Simulation summary

[r²SCAN on r²SCAN+rVV10 geometries] clean (001) face of TiSi2 in the C54 structure, surface Ti atom (bonded to 7 Si, and to Ga of the adsorbate; level with the adsorbate-free surface's top heavy atom) beside reacted GaEt3 (split into C4H10Ga (on Si and Ti) and C2H5 (on Si and Ti)), at a coverage of 0.64/nm² (remark: the thin slab distorts; the surface is metastable, as it has a lower form; other products may be lower): Bader charge of Ti (ground state) = 1.26 e, Bader charge of Ti (with the core hole, counting its charge) = 0.85 e
[r²SCAN on r²SCAN+rVV10 geometries] clean TiN(100), surface Ti atom (bonded to 5 N, and to Si of the adsorbate; level with the adsorbate-free surface's top heavy atom) beside intact adsorbed SiH2I2, at a coverage of 0.86/nm² (remark: partly dissociated, with a bond stretched by over 18%): Bader charge of Ti (ground state) = 1.82 e, Bader charge of Ti (with the core hole, counting its charge) = 1.43 e